Relaxed structures from a DFT study of these cases:
- a 2-atom W cluster on α-cristobalite SiO2(101) with 4.9 Si-H per nm²
- a single W adatom on α-cristobalite SiO2(101) with 4.9 Si-H per nm²
- a 3-atom W cluster on α-cristobalite SiO2(101) with 4.9 Si-H per nm²
- a 4-atom W cluster on α-cristobalite SiO2(101) with 4.9 Si-H per nm²
- a 5-atom W cluster on α-cristobalite SiO2(101) with 4.9 Si-H per nm²
- a 6-atom W cluster on α-cristobalite SiO2(101) with 4.9 Si-H per nm²

They can include metastable forms and reference structures, such as a clean host or a free molecule. Learned potentials proposed many of the starting structures, and made any amorphous part.

A slab (H16O56Si32W4), relaxed in r2SCAN+rVV10 with the first 40 atoms held:
108
Lattice="12.8567 0 0 -2.0524 12.6918 0 0 0 26.7" pbc="T T F"
H 7.08 2.814 2
H 3.353 5.987 2
H -0.375 9.16 2
H 8.755 12.333 2
H 1.73 0.184 2.474
H 10.859 3.357 2.474
H 7.132 6.53 2.474
H 3.405 9.703 2.474
O 5.86 1.102 3.332
O 2.133 4.275 3.332
O 11.262 7.448 3.332
O 7.535 10.621 3.332
Si 6.589 2.542 3.355
Si 2.862 5.715 3.355
Si -0.866 8.888 3.355
Si 8.264 12.061 3.355
Si 2.254 0.294 3.843
O 9.267 0.518 3.774
Si 11.383 3.467 3.843
O 5.539 3.691 3.774
Si 7.656 6.64 3.843
O 1.812 6.864 3.774
Si 3.929 9.813 3.843
O 10.941 10.037 3.774
O 0 2.816 3.898
O 9.129 5.989 3.898
O 5.402 9.162 3.898
O 1.675 12.335 3.898
Si 5.232 0.017 4.345
O 2.383 1.84 4.29
Si 1.505 3.19 4.345
O 11.512 5.013 4.29
Si 10.634 6.363 4.345
O 7.785 8.186 4.29
Si 6.907 9.536 4.345
O 4.058 11.359 4.29
O 7.806 2.578 4.414
O 4.078 5.75 4.414
O 0.351 8.923 4.414
O 9.48 12.096 4.414
Si 9.098 1.72 4.843
Si 5.375 4.891 4.848
Si 1.649 8.063 4.847
Si 10.778 11.241 4.843
O 10.407 2.669 4.867
O 6.679 5.846 4.863
O 2.952 9.021 4.865
O -0.769 12.185 4.868
O 5.264 0.631 5.842
O 1.567 3.845 5.82
O 10.693 6.99 5.832
O 6.959 10.173 5.827
O 8.848 1.145 6.335
O 5.177 4.297 6.335
O 1.444 7.471 6.331
O 10.577 10.667 6.348
O 0.475 1.99 7.268
Si 1.072 3.486 7.314
O 9.377 5.3 7.326
Si 10.17 6.706 7.331
O 5.653 8.432 7.284
Si 6.426 9.845 7.309
Si 4.804 0.364 7.363
O 2.071 11.593 7.446
O 11.102 0.76 7.588
Si 9.612 1.321 7.747
O 3.753 1.487 7.831
Si 5.817 4.447 7.813
O -0.042 4.563 7.779
O 3.557 6.929 7.843
Si 2.076 7.567 7.816
O 9.189 7.906 7.765
O -0.136 10.174 7.83
Si -1.614 10.796 7.804
O 5.4 11.015 7.755
O 7.286 3.784 7.854
O 9.677 2.849 8.236
O 5.969 6.001 8.237
Si 12.523 1.048 8.336
Si 8.776 4.189 8.341
Si 5.052 7.332 8.315
O 2.203 9.108 8.296
O 6.092 0.462 8.354
O 2.295 3.594 8.364
O 11.394 6.675 8.381
O 7.637 9.85 8.367
Si 1.362 10.486 8.392
O -1.552 12.313 8.38
O 8.738 0.429 8.833
Si -0.182 5.79 8.836
O 1.131 6.738 8.82
Si 5.288 12.238 8.799
Si 3.564 2.726 8.87
O 4.875 3.673 8.865
Si 8.938 9.047 8.896
O 10.29 10.016 8.901
H 12.556 1.752 9.626
H 8.793 4.694 9.72
H 5.069 7.869 9.683
H 1.316 10.958 9.781
H 3.34 2.233 10.231
H -0.38 5.291 10.199
H 8.766 8.45 10.216
H 5.153 11.764 10.188
W 9.932 11.65 10.533
W 7.832 12.451 10.757
W 10.834 1.008 12.412
W 10.055 11.909 12.808

A slab (H16O56Si32W4), relaxed in r2SCAN+rVV10 with the first 40 atoms held:
108
Lattice="12.8567 0 0 -2.0524 12.6918 0 0 0 26.7" pbc="T T F"
H 7.08 2.814 2
H 3.353 5.987 2
H -0.375 9.16 2
H 8.755 12.333 2
H 1.73 0.184 2.474
H 10.859 3.357 2.474
H 7.132 6.53 2.474
H 3.405 9.703 2.474
O 5.86 1.102 3.332
O 2.133 4.275 3.332
O 11.262 7.448 3.332
O 7.535 10.621 3.332
Si 6.589 2.542 3.355
Si 2.862 5.715 3.355
Si -0.866 8.888 3.355
Si 8.264 12.061 3.355
Si 2.254 0.294 3.843
O 9.267 0.518 3.774
Si 11.383 3.467 3.843
O 5.539 3.691 3.774
Si 7.656 6.64 3.843
O 1.812 6.864 3.774
Si 3.929 9.813 3.843
O 10.941 10.037 3.774
O 0 2.816 3.898
O 9.129 5.989 3.898
O 5.402 9.162 3.898
O 1.675 12.335 3.898
Si 5.232 0.017 4.345
O 2.383 1.84 4.29
Si 1.505 3.19 4.345
O 11.512 5.013 4.29
Si 10.634 6.363 4.345
O 7.785 8.186 4.29
Si 6.907 9.536 4.345
O 4.058 11.359 4.29
O 7.806 2.578 4.414
O 4.078 5.75 4.414
O 0.351 8.923 4.414
O 9.48 12.096 4.414
Si 5.377 4.89 4.848
Si 1.647 8.07 4.832
Si 9.103 1.715 4.851
O 10.406 2.675 4.865
O 6.679 5.849 4.867
O 2.96 9.009 4.868
Si 10.786 11.238 4.85
O -0.778 12.204 4.864
O 5.197 0.697 5.797
O 1.553 3.812 5.838
O 10.674 6.962 5.847
O 6.897 10.208 5.832
O 8.921 1.097 6.326
O 1.411 7.465 6.31
O 10.668 10.614 6.336
O 5.199 4.317 6.351
O 5.906 8.258 7.192
Si 4.911 0.263 7.324
Si 6.518 9.761 7.337
O 2.176 11.49 7.332
O 0.491 1.962 7.355
Si 1.154 3.432 7.354
O 9.685 5.06 7.371
Si 10.277 6.564 7.36
O 3.643 6.862 7.588
O 11.132 0.57 7.701
O 7.398 3.807 7.746
Si 2.17 7.529 7.722
Si 9.602 1.093 7.794
Si 5.897 4.374 7.809
O 0.015 10.096 7.828
Si -1.493 10.678 7.801
O 0.092 4.514 7.911
O 9.167 7.598 7.909
O 3.852 1.302 7.973
O 6.338 0.342 8.052
Si 5.104 7.244 8.147
O 5.368 10.643 8.086
O 2.433 9.074 8.187
Si 12.596 0.887 8.308
O 2.447 3.493 8.317
Si 8.887 4.033 8.342
O 11.559 6.682 8.336
O 7.827 9.798 8.27
O -1.447 12.209 8.333
O 9.645 2.608 8.38
O 5.962 5.906 8.363
Si 1.493 10.499 8.462
O 8.8 0.104 8.774
O 1.301 6.727 8.809
Si 9.07 8.928 8.837
O 10.436 9.791 8.787
Si 3.683 2.614 8.893
O 5.031 3.51 8.854
Si -0.04 5.815 8.868
Si 5.264 12.109 8.999
H 4.918 7.939 9.491
H 12.51 1.414 9.68
H 8.833 4.582 9.706
W 3.884 9.707 9.879
H 8.817 8.555 10.232
H 3.41 2.248 10.287
H -0.253 5.416 10.262
W 2.029 11.098 10.885
W 4.254 11.757 11.304
H 2.601 12.622 11.844
W 3.685 9.577 12.129
H 4.719 11.039 12.986

A slab (H16O56Si32W4), relaxed in r2SCAN+rVV10 with the first 40 atoms held:
108
Lattice="12.8567 0 0 -2.0524 12.6918 0 0 0 26.7" pbc="T T F"
H 7.08 2.814 2
H 3.353 5.987 2
H -0.375 9.16 2
H 8.755 12.333 2
H 1.73 0.184 2.474
H 10.859 3.357 2.474
H 7.132 6.53 2.474
H 3.405 9.703 2.474
O 5.86 1.102 3.332
O 2.133 4.275 3.332
O 11.262 7.448 3.332
O 7.535 10.621 3.332
Si 6.589 2.542 3.355
Si 2.862 5.715 3.355
Si -0.866 8.888 3.355
Si 8.264 12.061 3.355
Si 2.254 0.294 3.843
O 9.267 0.518 3.774
Si 11.383 3.467 3.843
O 5.539 3.691 3.774
Si 7.656 6.64 3.843
O 1.812 6.864 3.774
Si 3.929 9.813 3.843
O 10.941 10.037 3.774
O 0 2.816 3.898
O 9.129 5.989 3.898
O 5.402 9.162 3.898
O 1.675 12.335 3.898
Si 5.232 0.017 4.345
O 2.383 1.84 4.29
Si 1.505 3.19 4.345
O 11.512 5.013 4.29
Si 10.634 6.363 4.345
O 7.785 8.186 4.29
Si 6.907 9.536 4.345
O 4.058 11.359 4.29
O 7.806 2.578 4.414
O 4.078 5.75 4.414
O 0.351 8.923 4.414
O 9.48 12.096 4.414
Si 9.105 1.72 4.845
Si 5.376 4.892 4.847
Si 1.649 8.063 4.847
Si 10.776 11.238 4.843
O 10.409 2.674 4.867
O 6.68 5.846 4.866
O 2.952 9.022 4.867
O -0.773 12.189 4.868
O 5.264 0.65 5.835
O 1.539 3.82 5.834
O 10.669 6.996 5.833
O 6.949 10.158 5.837
O 8.91 1.127 6.332
O 5.174 4.295 6.332
O 1.455 7.457 6.328
O 10.547 10.646 6.326
Si 4.702 0.386 7.324
O 0.247 2.117 7.339
Si 0.986 3.555 7.326
O 9.347 5.301 7.322
Si 10.106 6.728 7.321
O 5.624 8.471 7.346
Si 6.387 9.893 7.325
O 1.895 11.647 7.315
O 3.669 1.547 7.747
O -0.06 4.715 7.736
O 9.069 7.896 7.731
O 5.353 11.075 7.71
Si 9.532 1.3 7.814
Si 5.789 4.456 7.82
Si 2.06 7.626 7.82
O -0.223 10.109 7.846
Si -1.686 10.798 7.807
O 10.993 0.622 7.904
O 7.255 3.782 7.895
O 3.526 6.963 7.92
O 9.677 2.853 8.232
O 5.943 6.012 8.233
O 2.202 9.194 8.197
O -1.51 12.347 8.234
Si 8.761 4.186 8.34
Si 1.281 10.51 8.284
O 5.915 0.406 8.396
Si 12.506 1.003 8.351
O 2.193 3.598 8.4
O 11.308 6.755 8.402
Si 5.038 7.35 8.363
O 7.586 9.935 8.408
O 8.535 0.545 8.839
Si 3.5 2.741 8.841
O 4.804 3.7 8.849
Si -0.232 5.907 8.829
O 1.063 6.878 8.841
Si 8.898 9.078 8.833
O 10.2 10.043 8.85
Si 5.191 12.273 8.784
H 12.548 1.5 9.734
H 8.798 4.693 9.72
H 5.087 7.848 9.746
H 1.234 11.127 9.652
H 5.073 11.671 10.142
H 3.307 2.203 10.191
H -0.415 5.365 10.178
H 8.714 8.532 10.181
W 1.323 10.653 11.641
W 4.231 11.399 12.041
W 3.106 9.468 12.373
W 2.308 12.374 12.724

A slab (H16O56Si32W4), relaxed in r2SCAN+rVV10 with the first 40 atoms held:
108
Lattice="12.8567 0 0 -2.0524 12.6918 0 0 0 26.7" pbc="T T F"
H 7.08 2.814 2
H 3.353 5.987 2
H -0.375 9.16 2
H 8.755 12.333 2
H 1.73 0.184 2.474
H 10.859 3.357 2.474
H 7.132 6.53 2.474
H 3.405 9.703 2.474
O 5.86 1.102 3.332
O 2.133 4.275 3.332
O 11.262 7.448 3.332
O 7.535 10.621 3.332
Si 6.589 2.542 3.355
Si 2.862 5.715 3.355
Si -0.866 8.888 3.355
Si 8.264 12.061 3.355
Si 2.254 0.294 3.843
O 9.267 0.518 3.774
Si 11.383 3.467 3.843
O 5.539 3.691 3.774
Si 7.656 6.64 3.843
O 1.812 6.864 3.774
Si 3.929 9.813 3.843
O 10.941 10.037 3.774
O 0 2.816 3.898
O 9.129 5.989 3.898
O 5.402 9.162 3.898
O 1.675 12.335 3.898
Si 5.232 0.017 4.345
O 2.383 1.84 4.29
Si 1.505 3.19 4.345
O 11.512 5.013 4.29
Si 10.634 6.363 4.345
O 7.785 8.186 4.29
Si 6.907 9.536 4.345
O 4.058 11.359 4.29
O 7.806 2.578 4.414
O 4.078 5.75 4.414
O 0.351 8.923 4.414
O 9.48 12.096 4.414
Si 9.105 1.721 4.845
Si 5.377 4.894 4.843
Si 1.646 8.062 4.841
O 10.409 2.674 4.868
O 6.681 5.848 4.864
O 2.953 9.015 4.861
Si 10.783 11.237 4.851
O -0.778 12.201 4.861
O 5.246 0.649 5.839
O 1.519 3.821 5.831
O 10.666 6.997 5.831
O 6.939 10.173 5.833
O 8.913 1.137 6.343
O 5.187 4.305 6.331
O 1.441 7.398 6.294
O 10.612 10.656 6.344
Si 4.614 0.429 7.306
Si 0.964 3.62 7.329
Si 10.114 6.772 7.328
Si 6.396 9.918 7.326
O 0.208 2.191 7.406
O 9.361 5.341 7.369
O 5.614 8.513 7.361
O 1.83 11.705 7.388
O 3.659 1.659 7.714
O -0.061 4.805 7.713
O 9.078 7.948 7.714
O 5.36 11.11 7.719
Si 9.525 1.323 7.828
Si 5.802 4.5 7.813
Si 2.079 7.644 7.757
Si -1.596 10.82 7.826
O 10.98 0.645 7.947
O 7.262 3.815 7.904
O 3.533 6.934 7.861
O -0.135 10.175 7.915
O 2.276 9.207 8.04
O 9.666 2.874 8.246
O 5.97 6.058 8.205
O -1.499 12.394 8.229
Si 5.019 7.366 8.34
O 5.868 0.48 8.394
Si 12.5 1.026 8.376
O 2.185 3.702 8.383
Si 8.763 4.217 8.365
O 11.319 6.831 8.403
O 7.601 9.982 8.398
Si 1.388 10.533 8.501
Si 5.159 12.317 8.75
Si 3.485 2.843 8.823
Si -0.215 5.99 8.818
O 1.083 6.961 8.841
Si 8.928 9.134 8.817
O 10.227 10.092 8.842
O 8.501 0.573 8.85
O 4.807 3.774 8.853
H 5.024 7.844 9.731
H 12.548 1.48 9.779
H 8.793 4.699 9.753
H 3.347 0.197 10.134
H 3.278 2.333 10.18
H -0.388 5.437 10.165
H 8.734 8.584 10.163
H 4.89 11.834 10.186
W 2.924 12.093 10.433
W 1.67 10.194 11.04
W 0.249 12.042 11.433
W 2.124 11.937 12.739

A slab (H16O56Si32W4), relaxed in PBEsol with the first 40 atoms held:
108
Lattice="12.8567 0 0 -2.0524 12.6918 0 0 0 26.7" pbc="T T F"
H 7.08 2.814 2
H 3.353 5.987 2
H -0.375 9.16 2
H 8.755 12.333 2
H 1.73 0.184 2.474
H 10.859 3.357 2.474
H 7.132 6.53 2.474
H 3.405 9.703 2.474
O 5.86 1.102 3.332
O 2.133 4.275 3.332
O 11.262 7.448 3.332
O 7.535 10.621 3.332
Si 6.589 2.542 3.355
Si 2.862 5.715 3.355
Si -0.866 8.888 3.355
Si 8.264 12.061 3.355
Si 2.254 0.294 3.843
O 9.267 0.518 3.774
Si 11.383 3.467 3.843
O 5.539 3.691 3.774
Si 7.656 6.64 3.843
O 1.812 6.864 3.774
Si 3.929 9.813 3.843
O 10.941 10.037 3.774
O 0 2.816 3.898
O 9.129 5.989 3.898
O 5.402 9.162 3.898
O 1.675 12.335 3.898
Si 5.232 0.017 4.345
O 2.383 1.84 4.29
Si 1.505 3.19 4.345
O 11.512 5.013 4.29
Si 10.634 6.363 4.345
O 7.785 8.186 4.29
Si 6.907 9.536 4.345
O 4.058 11.359 4.29
O 7.806 2.578 4.414
O 4.078 5.75 4.414
O 0.351 8.923 4.414
O 9.48 12.096 4.414
Si 9.103 1.72 4.852
O 10.414 2.672 4.883
Si 5.378 4.891 4.86
O 6.685 5.849 4.88
Si 1.652 8.063 4.859
O 2.958 9.023 4.882
Si 10.78 11.239 4.858
O -0.763 12.187 4.884
O 1.562 3.833 5.835
O 10.696 6.983 5.843
O 6.947 10.162 5.843
O 5.265 0.624 5.856
O 8.858 1.15 6.353
O 5.18 4.303 6.358
O 1.442 7.479 6.355
O 10.572 10.668 6.37
O 0.399 2.035 7.332
Si 1.039 3.517 7.338
O 5.579 8.441 7.293
Si 6.388 9.842 7.327
Si 4.749 0.365 7.368
O 9.298 5.376 7.377
Si 10.137 6.766 7.35
O 1.977 11.607 7.433
O 11.082 0.714 7.67
O 9.205 8.025 7.729
Si 9.61 1.354 7.778
O 3.708 1.52 7.807
O -0.059 4.63 7.769
Si -1.631 10.812 7.84
O 5.365 11.038 7.755
O 7.272 3.776 7.926
Si 5.806 4.459 7.851
O 3.524 6.907 7.918
Si 2.056 7.588 7.855
O -0.175 10.121 7.902
O 9.709 2.899 8.227
O 5.963 6.016 8.284
O 2.217 9.136 8.329
O 5.997 0.436 8.422
Si 12.517 1.033 8.4
O 2.253 3.623 8.412
Si 8.767 4.222 8.389
O 11.344 6.713 8.433
Si 5.026 7.343 8.364
O 7.558 9.831 8.433
Si 1.329 10.493 8.425
O -1.503 12.335 8.385
O 8.647 0.515 8.849
Si 5.239 12.244 8.821
Si 3.532 2.737 8.884
O 4.846 3.689 8.903
Si -0.218 5.829 8.866
O 1.086 6.799 8.879
Si 8.889 9.064 8.972
O 10.245 10.076 8.962
H 12.554 1.656 9.747
H 5.066 7.893 9.739
H 8.81 4.685 9.794
H 1.309 10.985 9.821
H 3.317 2.212 10.249
H -0.409 5.293 10.23
H 8.751 8.249 10.191
H 5.185 11.786 10.244
W 9.7 11.405 10.701
W 7.65 12.561 10.763
W 11.314 0.706 12.283
W 8.599 11.282 12.802

A slab (H16O56Si32W4), relaxed in rev-vdW-DF2 with the first 40 atoms held:
108
Lattice="12.8567 0 0 -2.0524 12.6918 0 0 0 26.7" pbc="T T F"
H 7.08 2.814 2
H 3.353 5.987 2
H -0.375 9.16 2
H 8.755 12.333 2
H 1.73 0.184 2.474
H 10.859 3.357 2.474
H 7.132 6.53 2.474
H 3.405 9.703 2.474
O 5.86 1.102 3.332
O 2.133 4.275 3.332
O 11.262 7.448 3.332
O 7.535 10.621 3.332
Si 6.589 2.542 3.355
Si 2.862 5.715 3.355
Si -0.866 8.888 3.355
Si 8.264 12.061 3.355
Si 2.254 0.294 3.843
O 9.267 0.518 3.774
Si 11.383 3.467 3.843
O 5.539 3.691 3.774
Si 7.656 6.64 3.843
O 1.812 6.864 3.774
Si 3.929 9.813 3.843
O 10.941 10.037 3.774
O 0 2.816 3.898
O 9.129 5.989 3.898
O 5.402 9.162 3.898
O 1.675 12.335 3.898
Si 5.232 0.017 4.345
O 2.383 1.84 4.29
Si 1.505 3.19 4.345
O 11.512 5.013 4.29
Si 10.634 6.363 4.345
O 7.785 8.186 4.29
Si 6.907 9.536 4.345
O 4.058 11.359 4.29
O 7.806 2.578 4.414
O 4.078 5.75 4.414
O 0.351 8.923 4.414
O 9.48 12.096 4.414
Si 9.1 1.716 4.863
O 10.415 2.669 4.893
Si 5.376 4.888 4.866
O 6.687 5.847 4.89
Si 1.65 8.06 4.866
O 2.959 9.022 4.891
Si 10.778 11.235 4.866
O -0.763 12.186 4.894
O 1.568 3.862 5.828
O 10.7 6.989 5.844
O 6.951 10.175 5.842
O 5.258 0.642 5.851
O 8.846 1.128 6.361
O 5.168 4.285 6.36
O 1.432 7.462 6.358
O 10.559 10.65 6.375
O 0.364 2.041 7.249
Si 1.011 3.528 7.316
Si 10.121 6.755 7.342
O 5.589 8.435 7.287
Si 6.374 9.855 7.322
Si 4.727 0.373 7.359
O 9.301 5.348 7.356
O 1.966 11.602 7.411
O 11.062 0.667 7.706
O 9.162 8.007 7.706
O 5.334 11.043 7.741
Si 9.586 1.316 7.799
O 3.668 1.517 7.798
O -0.099 4.634 7.754
O 7.262 3.749 7.931
Si 5.795 4.441 7.856
O 3.526 6.892 7.918
Si 2.053 7.574 7.859
O -0.186 10.102 7.917
Si -1.645 10.801 7.85
O 9.701 2.867 8.244
Si 12.528 1.037 8.348
O 5.97 6.003 8.281
O 2.218 9.128 8.324
O 5.979 0.457 8.413
O 2.204 3.608 8.421
Si 8.764 4.2 8.384
O 11.316 6.723 8.446
Si 5.032 7.334 8.36
O 7.547 9.865 8.437
Si 1.327 10.487 8.417
O -1.492 12.34 8.352
Si 5.202 12.238 8.829
O 8.636 0.477 8.886
Si 3.496 2.73 8.888
O 4.815 3.683 8.904
Si -0.244 5.827 8.869
O 1.074 6.786 8.882
Si 8.87 9.056 8.943
O 10.215 10.079 8.972
H 12.572 1.688 9.669
H 5.072 7.889 9.73
H 8.808 4.688 9.777
H 1.323 10.992 9.806
H 3.286 2.198 10.246
H -0.433 5.277 10.222
H 8.714 8.274 10.175
H 5.077 11.743 10.222
W 9.72 11.386 10.835
W 7.693 12.567 10.887
W 11.356 0.694 12.448
W 8.604 11.265 12.949

A slab (H16O56Si32W5, net moment 2 μB), relaxed in r2SCAN+rVV10 with the first 40 atoms held:
109
Lattice="12.8567 0 0 -2.0524 12.6918 0 0 0 26.7" pbc="T T F"
H 7.08 2.814 2
H 3.353 5.987 2
H -0.375 9.16 2
H 8.755 12.333 2
H 1.73 0.184 2.474
H 10.859 3.357 2.474
H 7.132 6.53 2.474
H 3.405 9.703 2.474
O 5.86 1.102 3.332
O 2.133 4.275 3.332
O 11.262 7.448 3.332
O 7.535 10.621 3.332
Si 6.589 2.542 3.355
Si 2.862 5.715 3.355
Si -0.866 8.888 3.355
Si 8.264 12.061 3.355
Si 2.254 0.294 3.843
O 9.267 0.518 3.774
Si 11.383 3.467 3.843
O 5.539 3.691 3.774
Si 7.656 6.64 3.843
O 1.812 6.864 3.774
Si 3.929 9.813 3.843
O 10.941 10.037 3.774
O 0 2.816 3.898
O 9.129 5.989 3.898
O 5.402 9.162 3.898
O 1.675 12.335 3.898
Si 5.232 0.017 4.345
O 2.383 1.84 4.29
Si 1.505 3.19 4.345
O 11.512 5.013 4.29
Si 10.634 6.363 4.345
O 7.785 8.186 4.29
Si 6.907 9.536 4.345
O 4.058 11.359 4.29
O 7.806 2.578 4.414
O 4.078 5.75 4.414
O 0.351 8.923 4.414
O 9.48 12.096 4.414
Si 9.099 1.719 4.846
Si 5.374 4.891 4.849
Si 1.649 8.063 4.847
Si 10.78 11.246 4.839
O 10.408 2.668 4.868
O 6.68 5.845 4.865
O 2.952 9.02 4.867
O -0.766 12.185 4.868
O 5.261 0.637 5.838
O 1.562 3.823 5.829
O 10.697 6.992 5.83
O 6.957 10.169 5.83
O 8.864 1.138 6.341
O 5.166 4.296 6.334
O 1.437 7.469 6.33
O 10.574 10.701 6.353
O 0.52 1.899 7.254
Si 1.081 3.417 7.316
O 9.398 5.263 7.298
Si 10.186 6.674 7.328
O 5.705 8.411 7.31
Si 6.459 9.836 7.327
Si 4.839 0.341 7.365
O 2.161 11.544 7.449
O 11.099 0.751 7.656
Si 9.601 1.308 7.768
O 7.286 3.775 7.827
Si 5.812 4.427 7.812
O -0.054 4.467 7.799
O 3.572 6.936 7.813
Si 2.075 7.534 7.814
O 9.198 7.857 7.786
O -0.109 10.238 7.79
Si -1.608 10.794 7.803
O 5.427 10.988 7.798
O 3.756 1.422 7.861
O 6.142 0.474 8.323
O 9.658 2.831 8.271
Si 8.769 4.182 8.328
O 5.958 5.974 8.26
Si 5.061 7.319 8.322
O 2.162 9.064 8.337
Si 12.525 1.064 8.385
O 2.303 3.538 8.364
O 11.421 6.624 8.363
O 7.696 9.854 8.356
Si 1.387 10.478 8.391
O -1.636 12.271 8.513
Si -0.171 5.721 8.832
O 1.158 6.647 8.794
Si 5.297 12.222 8.83
O 8.753 0.403 8.86
Si 3.574 2.679 8.882
O 4.884 3.627 8.856
Si 8.962 9.012 8.909
O 10.33 9.96 8.877
H -0.298 1.903 9.58
H 8.769 4.717 9.695
H 5.051 7.85 9.692
H 1.323 10.968 9.774
H -0.374 5.25 10.203
H 8.774 8.417 10.226
H 5.083 11.772 10.21
H 3.355 2.207 10.25
W 10.088 11.555 10.524
W 8.004 12.521 10.813
W 11.433 0.693 12.629
W 10.899 11.473 12.724
W 8.522 11.256 12.898

A slab (H16O56Si32W5), relaxed in r2SCAN+rVV10 with the first 40 atoms held:
109
Lattice="12.8567 0 0 -2.0524 12.6918 0 0 0 26.7" pbc="T T F"
H 7.08 2.814 2
H 3.353 5.987 2
H -0.375 9.16 2
H 8.755 12.333 2
H 1.73 0.184 2.474
H 10.859 3.357 2.474
H 7.132 6.53 2.474
H 3.405 9.703 2.474
O 5.86 1.102 3.332
O 2.133 4.275 3.332
O 11.262 7.448 3.332
O 7.535 10.621 3.332
Si 6.589 2.542 3.355
Si 2.862 5.715 3.355
Si -0.866 8.888 3.355
Si 8.264 12.061 3.355
Si 2.254 0.294 3.843
O 9.267 0.518 3.774
Si 11.383 3.467 3.843
O 5.539 3.691 3.774
Si 7.656 6.64 3.843
O 1.812 6.864 3.774
Si 3.929 9.813 3.843
O 10.941 10.037 3.774
O 0 2.816 3.898
O 9.129 5.989 3.898
O 5.402 9.162 3.898
O 1.675 12.335 3.898
Si 5.232 0.017 4.345
O 2.383 1.84 4.29
Si 1.505 3.19 4.345
O 11.512 5.013 4.29
Si 10.634 6.363 4.345
O 7.785 8.186 4.29
Si 6.907 9.536 4.345
O 4.058 11.359 4.29
O 7.806 2.578 4.414
O 4.078 5.75 4.414
O 0.351 8.923 4.414
O 9.48 12.096 4.414
Si 5.379 4.895 4.842
Si 1.648 8.075 4.843
Si 10.777 11.237 4.845
Si 9.101 1.715 4.853
O 10.406 2.672 4.862
O 6.681 5.848 4.867
O 2.961 9.01 4.866
O -0.776 12.194 4.864
O 5.337 0.636 5.825
O 10.659 6.986 5.838
O 6.921 10.152 5.837
O 1.54 3.769 5.866
O 8.884 1.125 6.333
O 5.17 4.327 6.338
O 1.405 7.541 6.348
O 10.569 10.629 6.322
Si 4.697 0.337 7.26
O 0.099 2.108 7.31
Si 0.93 3.489 7.337
O 9.31 5.301 7.323
Si 10.077 6.724 7.319
Si 6.34 9.975 7.333
O 1.908 11.598 7.279
O 5.579 8.536 7.403
O 3.638 1.538 7.55
O 9.047 7.899 7.724
O 5.335 11.179 7.683
Si 5.744 4.492 7.837
O -0.036 4.711 7.751
Si 2 7.663 7.835
Si -1.66 10.796 7.803
Si 9.416 1.275 7.855
O 3.467 6.986 7.881
O -0.175 10.171 7.864
O 10.879 0.587 7.974
O 7.205 3.834 7.965
O 9.613 2.844 8.232
O -1.586 12.359 8.222
O 5.851 6.043 8.29
Si 12.398 0.988 8.351
Si 8.737 4.193 8.36
O 11.281 6.729 8.401
Si 4.961 7.395 8.357
O 2.19 9.198 8.385
O 7.576 9.972 8.388
O 5.802 0.452 8.456
O 2.102 3.409 8.475
Si 1.253 10.715 8.523
Si 3.501 2.644 8.713
O 4.72 3.69 8.807
Si -0.258 5.896 8.837
Si 8.88 9.103 8.803
O 10.214 10.023 8.834
O 8.385 0.588 8.87
O 1.027 6.886 8.861
Si 5.09 12.189 8.995
H 12.492 1.509 9.725
H 8.818 4.712 9.734
H 4.9 7.901 9.753
H 3.524 1.913 10.049
H -0.438 5.354 10.187
H 8.681 8.565 10.155
W 4.555 0.004 10.44
W 2.797 9.882 10.426
W 0.856 11.036 11.103
W 4.509 11.262 11.285
W 2.582 11.843 12.594
H 0.859 10.839 12.962
H 4.339 11.072 13.135
